Computed values

a-Zr0.6Y0.4O1.8/1L MoS2 gate stack by r2SCAN with hybrid band edges (remark: a learned potential made the glass; this method failed its lab check) -> electron barrier 2.706 eV, hole barrier 0.896 eV
CuAu(101) on LaAlO3(10−10) (rhombohedral perovskite structure) by r2SCAN+rVV10 with HSE06 band edges -> electron barrier 2.33 eV
TiP on Si(110) by r2SCAN with HSE06 band edges (remark: this method failed its lab check) -> electron barrier 0.42 eV, hole barrier 0.70 eV
monolayer WS2 on Sc(10-10) by r2SCAN+rVV10 with HSE06 band edges (remark: this method failed a lab check: a barrier's change between two contacts, against spectra) -> electron barrier 0.699 eV, hole barrier 1.368 eV
Nb on Ge(001) by r2SCAN with HSE06 band edges -> electron barrier 0.49 eV, hole barrier 0.16 eV
TiN(001) on NaTaO3(120) (orthorhombic perovskite structure) by r2SCAN+rVV10 with HSE06 band edges -> electron barrier -0.27 eV
Pm-3n Mo3Ga(100) on P-31m CdAs2O6(10-12) by r2SCAN+rVV10 with HSE06 band edges (remark: this method failed a lab check: a barrier's change between two metals on one substrate) -> electron barrier 0.45 eV, hole barrier 3.77 eV
NiAl(110) on CaO(110) by r2SCAN+rVV10 with HSE06 band edges -> electron barrier 1.82 eV
hexagonal Zr(10-11) contact on zircon-type ZrSiO4(100) by r2SCAN+rVV10 with HSE06 band edges (remark: this method failed a lab check: a barrier's change between two metals on one substrate) -> electron barrier 1.31 eV, hole barrier 5.17 eV
bcc W(100) contact on SiO2(001) (P4_12_12) by r2SCAN+rVV10 with HSE06 band edges (remark: this method failed a lab check: a barrier's change between two metals on one substrate) -> electron barrier 2.85 eV, hole barrier 4.71 eV [observed: W on SiO2 (amorphous): Schottky barrier for electrons 3.6 eV (film)]
VRh3/AlGaAs2(001) metal-semiconductor junction by r2SCAN with HSE06 band edges (remark: this method failed its lab check) -> electron barrier 0.90 eV, hole barrier 0.84 eV
pyrite-type PdAs2(111) contact on trigonal SrZn2As2(0001) by r2SCAN+rVV10 with HSE06 band edges (remark: this method failed a lab check: a barrier's change between two metals on one substrate) -> electron barrier 0.61 eV, hole barrier 0.48 eV
Pt(111) on BP(110) by r2SCAN+rVV10 with HSE06 band edges -> electron barrier 1.48 eV
Ru(0001) on TeO2(100) by r2SCAN+rVV10 with HSE06 band edges -> electron barrier 2.06 eV
Pt(001) on In2O3(11−20) (corundum structure) by r2SCAN+rVV10 with HSE06 band edges -> electron barrier -0.06 eV
Ti3Cu4/ZnS(110) metal-semiconductor junction by r2SCAN with HSE06 band edges (remark: this method failed its lab check) -> electron barrier 0.47 eV, hole barrier 2.89 eV
VN(100)/1L h-BN by r2SCAN+rVV10 with HSE06 band edges -> electron barrier 2.428 eV, hole barrier 3.192 eV
tetragonal FePd(101) contact on zircon-type TaBO4(110) by r2SCAN+rVV10 with HSE06 band edges (remark: this method failed a lab check: a barrier's change between two metals on one substrate) -> electron barrier 1.14 eV, hole barrier 4.15 eV
a-Zr0.8Ta0.2O2.1/GaN gate stack by r2SCAN with hybrid band edges (remark: a learned potential made the glass; this method failed a lab check: barrier for electrons) -> electron barrier 1.347 eV
a-CaO/InAlAs2 gate stack by r2SCAN with hybrid band edges (remark: a learned potential made the glass; this method failed its lab check) -> electron barrier 1.301 eV, hole barrier 2.106 eV
cubic V3Ge(110) contact on cubic Mg2Sn(110) by r2SCAN+rVV10 with HSE06 band edges (remark: this method failed a lab check: a barrier's change between two metals on one substrate) -> electron barrier 0.05 eV, hole barrier -0.01 eV
ZrAg on Ga2AsP(001) by r2SCAN with HSE06 band edges (remark: this method failed its lab check) -> electron barrier 0.88 eV, hole barrier 0.93 eV
P-421c Pd4S(110) on F-43m AlSb(110) by r2SCAN+rVV10 with HSE06 band edges (remark: this method failed a lab check: a barrier's change between two metals on one substrate) -> electron barrier 1.02 eV, hole barrier 0.53 eV
RuZn3/AlGaN2(000-1) metal-semiconductor junction by r2SCAN with HSE06 band edges (remark: this method failed its lab check) -> electron barrier 2.38 eV, hole barrier 1.81 eV
P4/nmm CuMnAs(001) on Pm-3m LaAlO3(100) by r2SCAN+rVV10 with HSE06 band edges (remark: this method failed a lab check: a barrier's change between two metals on one substrate) -> electron barrier 1.39 eV, hole barrier 3.48 eV
CsCl-type PrHg(100) contact on sulvanite-type Cu3TaTe4(100) by r2SCAN+rVV10 with HSE06 band edges (remark: this method failed a lab check: a barrier's change between two metals on one substrate; 4f levels left out) -> electron barrier 0.56 eV, hole barrier 1.07 eV
Pb(111) on MgSiN2(010) by r2SCAN+rVV10 with HSE06 band edges -> electron barrier 2.79 eV
Si substituting for Ga or In at the TiN(001)/In0.5Ga0.5As(001) interface, 1.44×10¹⁴ per cm² by HSE06 (remark: a nearly equal site gives another shift; the Fermi level reaches a band edge; an idealized interface; the same calculation in r2SCAN failed its lab check on Si and Ge) -> electron barrier -0.24 eV, hole barrier 0.87 eV
a-Si0.8Hf0.2O1.71N0.19/4H-SiC gate stack by r2SCAN with hybrid band edges (remark: a learned potential made the glass; this method failed a lab check: barrier for electrons) -> electron barrier 2.058 eV
NbIr3/4H-SiC(000-1) metal-semiconductor junction by r2SCAN with HSE06 band edges (remark: this method failed its lab check) -> electron barrier 0.71 eV, hole barrier 2.42 eV
W(111)/1L ZrSe2 by r2SCAN+rVV10 with HSE06 band edges (remark: this method failed a lab check: a barrier's change between two contacts, against spectra) -> electron barrier 0.354 eV, hole barrier 0.689 eV
P-31m Ta2N(10-10) on P3121 GaPO4(10-10) by r2SCAN+rVV10 with HSE06 band edges (remark: this method failed a lab check: a barrier's change between two metals on one substrate) -> electron barrier 0.49 eV, hole barrier 6.22 eV